Within HSE06 ΔSCF on r2SCAN+rVV10 geometries, a surface Hf atom (bonded to 6 O; 0.8 Å below the adsorbate-free surface's top heavy atom) beside intact adsorbed Si2H6 on pristine (001) facet of m-HfO₂ (surface coverage 0.95 nm⁻²) (remark: its lab check passed, but had no case like this; the surface is metastable, as it has a lower form; at best metastable, as a reacted form is lower; a bond of the surface opens; less sure for a transition metal in a compound) is found to have a Hf 4f7/2 CLS relative to the substrate component of 0.11 eV.